{"formula": "MnPd3PtZn3", "sg": "#47", "xc": "r2SCAN+rVV10", "magnetic moment [μ_B/atom]": 0.58}
{"formula": "NbPtSi", "sg": "Pnma", "case": "(110) surface, 8.2 Å film", "xc": "PBEsol", "electronic DOS in a window of about ±0.2 eV centered on the Fermi energy [states/eV per atom]": 0.688}
{"formula": "LiBC4N4", "sg": "P-43m", "case": "Si substituting for B, 1 in 4", "xc": "HSE06", "remark": "doubtful: it includes the strain energy of another functional's geometry", "substitution energy E_sub [eV]": 3.62}
{"formula": "AgCuF6", "sg": "R-3", "xc": "HSE06", "highest spin magnetic moment among all atomic sites [μ_B]": 1.237}